First-principles data

MgSiN2 [P3m1, no. 156], (11-20)-oriented surface, film thickness 7.7 Å | PBEsol | surface energy γ: 1.0 J/m^2
zincblende CdTe | vdW-DF-cx | bulk modulus B: 47 GPa [measured: bulk modulus = 42.4 GPa (zincblende)]
CdPbO2 [P4mm, no. 99], 2D sheet, 1 ML | PBE0@PBE | calculated minimum direct band gap: 4.736 eV
C15 ZrW2, neutral vacancy on the W sublattice, W-rich limit, 24-atom supercell | PET-OMAD-S (machine-learned potential) | formation energy E_f: 3.6 eV
SnGe2 [P3m1, no. 156], neutral vacancy on the Ge sublattice (next to 4 Ge), 24-atom supercell | SCAN | DOS within ~0.4 eV of EF: 0.234 states/eV per atom
SrRuO3 [Pnma, no. 62], (001)-oriented surface, film thickness 5.6 Å | PBE | E_vac − EF: 4.0 eV [measured: SrRuO3 (Pnma): work function = 5.3 eV]
SnTe [R-3m], neutral Sn-on-Te antisite, under +0.75% of biaxial strain in the (0001) plane, 32-atom cell, Te-rich | LDA | formation energy E_f: 1.8 eV
Ga3P2As [Imm2, no. 44], (010)-oriented surface, film thickness 17.5 Å | LDA | surface energy γ: 1.0 J/m^2